With PET-OMAD-S (machine-learned potential), we obtain for YSnSb2 (No. 123) (remark: doubtful: the cell and its end members may not have kept one structure) an energy of mixing from SnSb and YSb in the Fm-3m structure of 103.6 meV/atom.